Simulation summary

* bare Rh(111), band of the rock of CH3 bonded to N (the 2nd highest in wavenumber of 3 such; one mode per cell) at the reacting site before the step NMe2* + H* → HNMe2 (earlier: HNMe2 dissociates at a bond to H), 1.0 nm² cell: rev-vdW-DF2 (remark: such values missed their lab check in r2SCAN+rVV10) harmonic wavenumber 1082 cm-1
* amorphous In-Zn-O with In:Zn = 5:1, O atom (bonded to 1 In and 3 Zn; 3.27 Å from the defect) at an O vacancy (charge 0; the missing O was bonded to 3 In and 1 Zn; nearest metals In at 2.0 Å, In at 2.2 Å, In at 2.5 Å, Zn at 3.3 Å and In at 3.5 Å): DFT-r2SCAN (remark: not checked against measurements; a learned potential made the glass; it may ionize in a larger cell; with the core hole its sign may differ) initial-state O 1s binding-energy shift (relative to its element's mean in the defect-free film) 0.05 eV, initial-state O 1s binding-energy shift (relative to the same atom without the defect) -0.04 eV
* OH-terminated amorphous InGaZnO4 (6.9 OH nm⁻²), band of the torsion of CH3 bonded to C (2 modes per cell) at the reacting site before the step O-SiH2(NHtBu)* + H2O → O-SiH2(OH)* + tBuNH2 (earlier: SiH2(NHtBu)2 binds at O-H and loses NHtBu as tBuNH2), simulation cell of 1.2 nm²: DFT-PBEsol (remark: such values missed their lab check in r2SCAN+rVV10; one small patch, and a learned potential made the glass) harmonic wavenumber (intensity-weighted mean) 270 cm-1
* freestanding (10-10)-oriented film of wurtzite GaN (P63mc, 6 cation layers thick), 2×1 cell with bare faces: 1 Y substituted for Ga, 33 Å² cell, dopant layer = 2nd cation layer from the surface: one-shot HSE06 on r²SCAN+rVV10 orbitals and geometries (remark: the same calculation in r2SCAN+rVV10 missed its lab check) segregation energy from the film's middle (negative if favorable) -0.210 eV per Y
* amorphous Ga-Zn-O with Ga:Zn = 1:1, O atom (neighbours Ga at 1.87 Å (which has 4 O), Zn at 1.99 Å (4 O), Zn at 2.04 Å (4 O), Zn at 2.08 Å (4 O)), defect-free, melt-quenched sample 8: HSE06 ΔSCF on r²SCAN geometries (remark: not checked against measurements; a learned potential made the glass) core-level O 1s binding-energy shift (relative to its element's mean in the defect-free film) 0.23 eV
* gaseous SiH2(PMe3), name: dihydrido(trimethylphosphine)silicon: binary-encounter-Bethe (BEB) theory on G0W0 levels//ωB97X-D3(BJ) (remark: not checked against measurements) electron energy at the peak of the ionization cross section 62 eV
* amorphous In-Zn-O with In:Zn = 1:2, Zn atom (bonded to 3 O; to 4 O without the defect; 2.43 Å from the defect) at an O vacancy holding one H (charge +1; as H on metal; the missing O was bonded to 5 Zn; nearest metals Zn at 1.9 Å, Zn at 2.0 Å, Zn at 2.1 Å, Zn at 2.4 Å and Zn at 2.5 Å): LAK on r²SCAN geometries (remark: such values missed their lab check; a learned potential made the glass) quadrupole coupling C_Q of ⁶⁷Zn 52.4 MHz
* Mo(HBr)NBr3 adsorbate on the mixed molybdenum/nitrogen termination of beta-Mo2N(001): r²SCAN+rVV10//rev-vdW-DF2 (remark: the same calculation in rev-vdW-DF2 missed its lab check; some starts fell apart, so it may be short-lived) formation energy (against Mo(s), HBr(g), NH3(g) and H2(g)) -6.34 eV
* trigonal V2N (space group P-31m), gallium at the vanadium position (Ga_V): DFT-r2SCAN (remark: not checked against measurements) solution energy (against bulk Ga and bulk V) 2.75 eV
* surface reaction SiH3Cl* → SiH3* + Cl* over Si-terminated CoSi2(111) with a preadsorbed ethylcyclopentadienyl density of 3.4 per nm², A = 1.49 nm²: rev-vdW-DF2 (remark: not checked against measurements; the layer rearranges into a lower form than its reference; the surface itself rearranges; the layer has a lower arrangement that the search missed) reaction energy (each species adsorbed separately) -0.20 eV
* ordered Hf0.5Zr0.5O2 (space group Pc), magnesium–hydrogen complex (Mg_Hf–H_i), polar orthorhombic phase, Hf and Zr in alternate (001) planes, charge 0, spin 1/2, about C1 symmetry, nucleus: Mg with 7 O at 2.06 to 2.36 Å and 1 H at 2.14 Å, part of the defect, 2.1 Å from the atom with the most spin: DFT-HSE06 (remark: this charge is never the stable one; the isotropic part lacks core polarization) principal ²⁵Mg hyperfine value (smallest in size) 2.36 MHz, principal ²⁵Mg hyperfine value (middle in size) 3.09 MHz, principal ²⁵Mg hyperfine value (largest in size) 3.09 MHz
* β-Si3N4(0001) with mixed NH2 (6.0 per nm²) and NH (6.0 per nm²) termination, reaction N-Zr(NEtMe)3* + NH3 → N-Zr(NH2)(NEtMe)2* + HNEtMe (co-reactant's ligand exchange; following N-H* + Zr(NEtMe)4 → N-Zr(NEtMe)3* + HNEtMe; the grafted Zr is bonded to one NH and one NH2 of the surface), surface supercell of 1.50 nm²: rev-vdW-DF2//r²SCAN+rVV10 (remark: r2SCAN+rVV10 missed its lab check on barriers) activation barrier (from the adsorbed state) 0.88 eV, transition-state energy (relative to the separated reactants) 0.26 eV, reverse barrier (from the adsorbed products) 0.23 eV
* cubic GaP (space group F-43m), Li_i at a (110) anti-phase boundary (APB), after an in-plane translation from the ideal structure, charge state +1, relative to its most stable bulk site: r²SCAN (VASP) (remark: not checked against measurements) site energy (4.8 Å from the fault's middle, beside 4 Ga and 6 P) 0.222 eV, site energy (6.8 Å from the fault's middle, beside 4 P) 0.016 eV, site energy (8.7 Å from the fault's middle, beside 4 Ga and 6 P) 0.217 eV
* SiO2 (amorphous, free surface OH: 1.4 nm⁻²), etch step (*O)SiF3 + HF(g) → *OH + SiF4(g) (HF breaking the last Si-O back bond; once the site has reacted with 2 HF), Si site with initial Si-F bond lengths of 1.56, 1.57 and 1.58 Å and Si-O of 1.59 Å, cleavage of the 1.59 Å bond, 1.45 nm² surface cell: HSE06-D3(BJ)//r²SCAN+rVV10 (remark: one patch of a glass that a learned potential made; one site of one small amorphous model; the surface is metastable, as it has a lower form) calculated gap of the thin slab with its surface states (before the step) 6.79 eV, highest occupied level of the slab (before the step, relative to vacuum) -8.91 eV, lowest unoccupied level of the slab (before the step, relative to vacuum) -2.13 eV, calculated gap of the thin slab with its surface states (at the transition state) 6.83 eV, calculated gap of the thin slab with its surface states (after the step, with any gaseous product gone) 6.78 eV, highest occupied level of the slab (after the step, with any gaseous product gone, relative to vacuum) -8.42 eV
* PtCl2(CO)2 + HBr → PtBrCl(CO)2 + HCl (gas-phase protonolysis): PW6B95-D3(BJ)//ωB97X-D3(BJ) (remark: the same calculation in ωB97M-V missed its lab check on transition metals' reaction enthalpies) reaction enthalpy at 298 K -21.6 kJ/mol
* bare zinc-blende ZnS(110), surface Zn atom (bonded to 3 S, and to O of the adsorbate; 0.3 Å below the adsorbate-free surface's top heavy atom) beside intact adsorbed acetylacetone (enol), adsorbed at an areal density of 0.82/nm²: PBEsol ΔSCF on r²SCAN+rVV10 geometries (remark: its lab check passed, but had no case like this; its calibration, in a metal, may not carry over) core-level Zn 2p3/2 binding energy (from the vacuum level of the adsorbate-free surface, calibrated to one measured line) 1027.15 eV
* the gas-phase ligand exchange Rh(CH2CHCH2)3 + Zn(C2H5)2 → Rh(CH2CHCH2)2(C2H5) + Zn(CH2CHCH2)(C2H5): r²SCAN-D4//ωB97X-D3(BJ) (remark: not checked against measurements) reaction enthalpy at 298 K 50.2 kJ/mol
* V_Ge center in the near-interface region of SiO2-on-Si0.5Ge0.5(001) with Si0.5Ge0.5 strained in plane to Si, z = 6.2 Å into Si0.5Ge0.5, with z = 0 at interface 2, site surrounded by 2 Ge and 2 Si nearest neighbours: HISS (remark: one site in one model; one charge is only metastable; a nearby site is lower; a lower state of another sort isn't counted; not converged with the cell's size; the same calculation in HSE06 missed its lab check) transition level above valence band of Si0.5Ge0.5 (-2/-3) 1.54 eV
* amorphous Ga-Zn-O with Ga:Zn = 1:2, Zn atom (bonded to 4 O at 1.94 to 2.13 Å), defect-free, melt-quenched sample 7: DFT-r2SCAN (remark: such values missed their lab check; a learned potential made the glass) quadrupole coupling C_Q of ⁶⁷Zn 32.5 MHz, field-gradient asymmetry η 0.64
* N(CH3)2* on Co/Si-terminated CoSi(100) with Si* preadsorbed at 12.8 nm⁻², A = 1.17 nm²: r²SCAN+rVV10//rev-vdW-DF2 (remark: the same calculation in rev-vdW-DF2 missed its lab check on clean surfaces; the slab's lower magnetic state isn't used) formation energy (against CH4(g), NH3(g) and H2(g)) 0.98 eV, change in adsorption energy from the clean surface (positive if weaker) 0.08 eV
* F-doped amorphous Ga-Zn-O (one F_O, Ga:Zn = 2:1), mean over 5 sites with 2 Ga around the defect's anion, Fermi level at the conduction band minimum, against ½F2 and ½O2: DFT-HSE06 (remark: a learned potential made the glass; not checked against measurements) formation energy (charge -1) 0.37 eV
* bare (-111) surface of monoclinic HfO2, Si atom (in CH3Cl2Si; bonded to C and 2 Cl, and to O of the surface) of reacted SiMeCl3 (split into CH3Cl2Si (on Hf and O) and Cl (on Hf)), adsorbed at an areal density of 0.76/nm²: r²SCAN ΔSCF on r²SCAN+rVV10 geometries (remark: not checked against measurements; other products may be lower) core-level Si 2p3/2 binding-energy shift (relative to Si bonded to C and 3 Cl in gaseous SiMeCl3) -0.89 eV, initial-state part of the Si 2p3/2 shift (relative to Si bonded to C and 3 Cl in gaseous SiMeCl3) 0.17 eV, final-state (screening) part of the Si 2p3/2 shift (relative to Si bonded to C and 3 Cl in gaseous SiMeCl3) -1.06 eV
* amorphous In-Zn-O with In:Zn = 2:1, O atom (bonded to 2 In and 2 Zn; to 2 In and 1 Zn without the defect; 2.47 Å from the defect) at interstitial H (charge -1; as H on metal; nearest metals In at 1.9 Å, In at 2.0 Å, Zn at 2.5 Å, Zn at 2.8 Å and In at 3.0 Å): DFT-r2SCAN (remark: not checked against measurements; a learned potential made the glass; usually not the lowest form at this charge; without the cell's charged background, about 0.2 eV higher per unit of positive charge; with the core hole its sign may differ) initial-state O 1s binding-energy shift (relative to its element's mean in the defect-free film) -0.14 eV, initial-state O 1s binding-energy shift (relative to the same atom without the defect) -0.30 eV
* gas-phase ligand exchange CoCl2 + Al(N(CH3)2)3 → Co(N(CH3)2)Cl + Al(N(CH3)2)2Cl: r²SCAN-D4//ωB97X-D3(BJ) (remark: not checked against measurements; the saddle lies below the separated products; part of the path wasn't followed, so the barrier may be higher) transition-state enthalpy at 298 K (relative to the separated reactants, quartet path) -110.8 kJ/mol
* adlayer of CH3O on aluminum-terminated ZrAl3(110) with the D0₂₃ structure, A = 1.47 nm²: r²SCAN+rVV10//rev-vdW-DF2 (remark: not checked against measurements; the surface itself rearranges) mean formation energy per adsorbate (8.2 per nm², against CH4(g), H2O(g) and H2(g)) -0.26 eV, mean formation energy per adsorbate (10.9 per nm², against CH4(g), H2O(g) and H2(g)) -0.15 eV
* the gas-phase silylation Ti(N(CH3)2)2Cl2 + Si2H6 → Ti(N(CH3)2)2(SiH3)Cl + SiH3Cl: transition-state theory with Eckart tunneling on r²SCAN-D4//ωB97X-D3(BJ) (remark: not checked against measurements) log10 of the rate constant in cm³ molecule⁻¹ s⁻¹ (100 °C, high-pressure limit) -40.0, log10 of the rate constant in cm³ molecule⁻¹ s⁻¹ (200 °C, high-pressure limit) -34.9, log10 of the rate constant in cm³ molecule⁻¹ s⁻¹ (300 °C, high-pressure limit) -31.6, log10 of the rate constant in cm³ molecule⁻¹ s⁻¹ (400 °C, high-pressure limit) -29.2
* HCl on Si-terminated Mo3Si(110) with 8.9 Cl atoms per nm² preadsorbed, A = 1.35 nm²: optB88-vdW//rev-vdW-DF2 (remark: the same calculation in rev-vdW-DF2 missed its lab check on clean surfaces) adsorption energy (negative if bound) -0.21 eV, change in adsorption energy from the clean surface (positive if weaker) 0.09 eV
* GaP (F-43m) with C on 3.12% of the P sites (7.7×10²⁰ cm⁻³), periodic array of neutral dopants, at the undoped r2SCAN lattice, no spin-orbit coupling: DFT-r2SCAN (remark: not checked against measurements) dopant scattering potential for holes (rms matrix element times cell volume, between states 0.58 Å⁻¹ apart and 0.27 eV from the band edge) 30 eV Å³
* undercoordinated As atom with a dangling bond and back bonds to two Ga and one In near the interface between Al2O3 and (110) In0.5Ga0.5As, 1.1 Å into the In0.5Ga0.5As from interface 2, the lower (110) face of In0.5Ga0.5As against Al2O3, total charge 0, reaction: As-H → bare As + H in a nearby bond: DFT-r2SCAN (remark: one path at one site in one model; the products have a lower arrangement; not checked against measurements) reverse barrier 0.41 eV, reaction energy (final less initial state) 0.43 eV
* vapor-phase conversion of WH(O)2Cl and SiH4 into WH2(O)2 and SiH3Cl by exchange of ligands: ωB97M-V//ωB97X-D3(BJ) Eckart tunneling factor at the highest transition state (100 °C) 1.1, Eckart tunneling factor at the highest transition state (200 °C) 1, Eckart tunneling factor at the highest transition state (300 °C) 1, Eckart tunneling factor at the highest transition state (400 °C) 1
* substrate-free ultrathin film of anatase-type TiO2 (parent space group I41/amd, (101) orientation, 6 cation layers), (2×1) surface supercell, unpassivated, 1 Be_Ti + 1 V_O per 39 Å², dopants in the top cation layer: PBEsol on r²SCAN+rVV10 geometries (remark: the same calculation in r2SCAN+rVV10 missed its lab check) segregation energy from the film's middle (negative if favorable) -0.792 eV per Be
* Mo(N(CH3)2)4* on Mo(110) with a preadsorbed Al coverage of 14.3 nm⁻², A = 1.75 nm²: optB88-vdW//rev-vdW-DF2 (remark: the same calculation in rev-vdW-DF2 missed its lab check on clean surfaces) adsorption energy (negative if bound) -1.14 eV